DFT results

r2SCAN+rVV10 gives LiTlHg2Br6 (C2/c) a lithium electric field gradient (V$_{zz}$) of -0.061 ×10²¹ V/m², a η of the EFG at Li of 0.35, a magnitude of e²qQ/h at the Li site of 0.059 MHz, a highest pure quadrupole resonance frequency of lithium of 0.030 MHz, a thallium electric field gradient (V$_{zz}$) of -10.6 ×10²¹ V/m² and a η of the EFG at Tl of 0.32.
r2SCAN+rVV10 gives Ca$_2$Sn$_2$Bi (P4/mbm) a bismuth electric field gradient (V$_{zz}$) of -79.7 ×10²¹ V/m², a η of the EFG at Bi of 0.00, a magnitude of e²qQ/h at the Bi site of 813 MHz and a highest pure quadrupole resonance frequency of bismuth of 136 MHz.
r2SCAN+rVV10 predicts that BaTlBi (P3m1) has a barium electric field gradient (V$_{zz}$) of 2.65 ×10²¹ V/m², a η of the EFG at Ba of 0.00, a magnitude of e²qQ/h at the Ba site of 15.1 MHz, a highest pure quadrupole resonance frequency of barium of 7.56 MHz, a thallium electric field gradient (V$_{zz}$) of -2.99 ×10²¹ V/m² and a η of the EFG at Tl of 0.00.
r2SCAN+rVV10 predicts that Cs$_2$MnTiSe$_4$ (Fddd) has a cesium electric field gradient (V$_{zz}$) of 5.29 ×10²¹ V/m², a η of the EFG at Cs of 0.60, a magnitude of e²qQ/h at the Cs site of 0.439 MHz, a highest pure quadrupole resonance frequency of cesium of 0.091 MHz, a manganese electric field gradient (V$_{zz}$) of -3.28 ×10²¹ V/m² and a η of the EFG at Mn of 0.25.
r2SCAN+U gives Pu$_2$SiO$_5$ (C2/c) a silicon electric field gradient (V$_{zz}$) of 0.88 ×10²¹ V/m² and a η of the EFG at Si of 0.59.
r2SCAN+rVV10 predicts that CaSn$_3$Se$_4$ (Pm) has a calcium electric field gradient (V$_{zz}$) of -0.59 ×10²¹ V/m², a η of the EFG at Ca of 0.42, a magnitude of e²qQ/h at the Ca site of 0.578 MHz and a highest pure quadrupole resonance frequency of calcium of 0.122 MHz.
DFT-r2SCAN predicts that BaCa2Zn2Ge2 (R-3m) has a germanium electric field gradient (V$_{zz}$) of -5.74 ×10²¹ V/m², a η of the EFG at Ge of 0.00, a magnitude of e²qQ/h at the Ge site of 27.2 MHz and a highest pure quadrupole resonance frequency of germanium of 4.53 MHz.
DFT-r2SCAN gives Mn$_5$Ga (Cmmm) a gallium electric field gradient (V$_{zz}$) of -0.36 ×10²¹ V/m², a η of the EFG at Ga of 0.64, a magnitude of e²qQ/h at the Ga site of 1.48 MHz and a highest pure quadrupole resonance frequency of gallium of 0.789 MHz.
DFT-r2SCAN gives Zr$_3$Al$_3$N (Fd$\bar{3}$m) a zirconium electric field gradient (V$_{zz}$) of -9.86 ×10²¹ V/m², a η of the EFG at Zr of 0.15, a magnitude of e²qQ/h at the Zr site of 41.9 MHz, a highest pure quadrupole resonance frequency of zirconium of 12.5 MHz, a nitrogen electric field gradient (V$_{zz}$) of -0.34 ×10²¹ V/m² and a η of the EFG at N of 0.00.
DFT-r2SCAN gives BaAuIn$_5$ (P4/mmm) a barium electric field gradient (V$_{zz}$) of 2.91 ×10²¹ V/m², a η of the EFG at Ba of 0.00, a magnitude of e²qQ/h at the Ba site of 16.6 MHz and a highest pure quadrupole resonance frequency of barium of 8.30 MHz.
r2SCAN+rVV10 predicts that KMgScTe$_3$ (P2$_1$/m) has a potassium electric field gradient (V$_{zz}$) of 0.41 ×10²¹ V/m², a η of the EFG at K of 0.32, a magnitude of e²qQ/h at the K site of 0.600 MHz, a highest pure quadrupole resonance frequency of potassium of 0.305 MHz, a magnesium electric field gradient (V$_{zz}$) of -0.67 ×10²¹ V/m² and a η of the EFG at Mg of 0.60.
r2SCAN+rVV10 predicts that MnAsTe4 (P2/m) has a manganese electric field gradient (V$_{zz}$) of 0.24 ×10²¹ V/m², a η of the EFG at Mn of 0.64, a magnitude of e²qQ/h at the Mn site of 1.95 MHz, a highest pure quadrupole resonance frequency of manganese of 0.547 MHz, an arsenic electric field gradient (V$_{zz}$) of 3.13 ×10²¹ V/m² and a η of the EFG at As of 0.92.